{"formula": "Mn₂O(SeO₃)₂", "sg": "Cm", "xc": "r2SCAN+U+rVV10", "density [g/cm³]": 4.35}
{"formula": "Rb₃CoF₆ (rubidium hexafluorocobaltate(III))", "sg": "Immm", "xc": "r2SCAN+U", "density [g/cm³]": 3.85}